First-principles data

Calculations on In2B3AsBi4 (R3m) with vdW-DF-cx (remark: doubtful: it includes the strain energy of another functional's geometry) yield an E_form of 0.51 eV per atom.

With rev-vdW-DF2, we obtain for TiPtS2Se2 (Cm) an E_form of -0.83 eV per atom.

Calculations on CdZn4SeTe4 (Imm2) with DFT-HSE06 (remark: doubtful: it includes the strain energy of another functional's geometry) yield an E_form of -0.64 eV per atom.

Calculations on Zr3PbO8 (I-42m) with DFT-PBEsol yield an E_form of -2.82 eV per atom.

Calculations on BaTiPb2O6 (P4mm) with SevenNet-l3i5 (machine-learned potential) yield an E_form of -1.99 eV per atom.

With rev-vdW-DF2, we obtain for Cu4Pt (C2/m) (remark: doubtful: it includes the strain energy of another functional's geometry) an E_form of -0.09 eV per atom.

Calculations on Bi2AsP5S12 (Pm) with rVV10 yield an E_form of -0.20 eV per atom.

Calculations on ZrScRu2Co4C2 (I4/mmm) with MS0 (remark: doubtful: it includes the strain energy of another functional's geometry) yield an E_form of -0.22 eV per atom.